First-principles data

cubic yttria [Ia-3], chlorine atom occupying an oxygen lattice site (Cl_O), charge 0, spin 1/2, about C1 symmetry, nucleus: Cl with 4 Y at 2.53 to 2.75 Å and 1 O at 2.89 Å, part of the defect, 2.64 Å from the atom with the most spin; DD-PBE0 on HSE06 geometries (remark: the isotropic part lacks core polarization); isotropic part of the ³⁵Cl hyperfine interaction 10.8 MHz; anisotropic ³⁵Cl hyperfine parameter b (A∥ = a + 2b) 0.58 MHz